Computed values

tetragonal CrCs₄Te₄ [I4̄2m, tetragonal], (110) face, thickness t = 10.6 Å by r2SCAN → calculated electronic band gap 0.75 eV
CsPb2F5 [I4/mmm], (100) surface, 9.4 Å film by r2SCAN (remark: doubtful: the cells may differ in a second way, such as a distortion that only some of them made, so their differences needn't come from the stated change) → calculated electronic band gap 4.89 eV
YGa3 [Pm-3m], (111) surface, 14.6 Å film by LDA → calculated electronic band gap 0.00 eV
orthorhombic SnCu₂S₃ [Cmc2₁, orthorhombic] by HSE06 → calculated electronic band gap 0.77 eV
NaGaO2 [I-42d], (110) surface, 5.5 Å film by SCAN → calculated electronic band gap 2.84 eV
tetragonal Ir₂SrGe₂ [I4/mmm, tetragonal], (100) face, thickness t = 8.4 Å by r2SCAN+SOC → calculated electronic band gap 0.00 eV
orthorhombic Au₂PdHf [Pmmn, orthorhombic], (001) face, thickness t = 5.0 Å by HISS → calculated electronic band gap 0.00 eV
YCo2Zn [R3m] by HSE06 → calculated electronic band gap 0.00 eV
Ga3Al2AsP3Sb [C2] by HSE06 → calculated electronic band gap 1.55 eV
rhombohedral Ga₆Cu₈Ni [R3̄, rhombohedral], (0001) face, thickness t = 9.9 Å by r2SCAN → calculated electronic band gap 0.00 eV
NaCrSe2 [R3m] by HSE06 → calculated electronic band gap 1.34 eV
LaRhGe [C2/m], (010) surface, 8.8 Å film by HSE06 → calculated electronic band gap 0.00 eV
BaSr3O8 [Immm] by r2SCAN → calculated electronic band gap 3.27 eV
KVCl6 [Imm2] by HSE06 → calculated electronic band gap 1.82 eV
tetragonal Ni₅GeS₂ [I4/mmm, tetragonal], 2D form, layer number N = 1 by HISS → calculated electronic band gap 0.00 eV
monoclinic Cu₂USr₂S₅ [C2/m, monoclinic], (010) face, thickness t = 7.8 Å by HSEsol → calculated electronic band gap 0.73 eV
orthorhombic SnTi₃ by HSEsol → calculated electronic band gap 0.00 eV
Sr3As2P [P-62m] by HSE06 → calculated electronic band gap 0.73 eV
orthorhombic Ag₂CoSc₃ [Cmmm, orthorhombic], (010) face, thickness t = 20.5 Å by r2SCAN → calculated electronic band gap 0.00 eV
monoclinic In₂SrI₄ [C2/m, monoclinic] by HSE12 → calculated electronic band gap 3.37 eV
MgYPd4SnPb [C2/m] by BEEF-vdW → calculated electronic band gap 0.00 eV
rhombohedral Al₂Cu₄Ni [R3m, rhombohedral], (112̄0) face, thickness t = 5.3 Å by PBEsol → calculated electronic band gap 0.00 eV
hexagonal AgCo₃ [P6̄m2, hexagonal], (112̄0) face, thickness t = 3.9 Å by HSE06 → calculated electronic band gap 0.00 eV
alpha-UNa₂O₄, (100) face, thickness t = 14.2 Å by PBEsol → calculated electronic band gap 1.66 eV
tetragonal InPt₂Mg [I4/mmm, tetragonal], (100) face, thickness t = 8.3 Å by HSE06 → calculated electronic band gap 0.00 eV
tetragonal GaCs₂H₄F [P4/mmm, tetragonal] by DD-r2SCANH → calculated electronic band gap 3.18 eV
Al₂Mo₂Ti, slab cut parallel to the (100) plane, thickness ≈ 10 Å, indices referred to the ordered cell, Co substituted for the outermost Al by HSE06 → calculated electronic band gap 0.00 eV
orthorhombic Sn₂Al₂La₃ [Immm, orthorhombic], (100) face, thickness t = 8.8 Å by HSEsol → calculated electronic band gap 0.00 eV
monoclinic Nb₃Ti₃Zr [P2₁/m, monoclinic], (100) face, thickness t = 13.3 Å by HSE06 → calculated electronic band gap 0.00 eV
InGa2Al2N5 [I4mm], (110) surface, 6.4 Å film by HSE12 → calculated electronic band gap 1.68 eV
monoclinic Sr₅N₂SeS [Cm, monoclinic] by HSE06 → calculated electronic band gap 1.59 eV
GaCo₃, slab cut parallel to the (100) plane, ca. 7 Å thick, outermost gallium exchanged for indium by r2SCAN → calculated electronic band gap 0.00 eV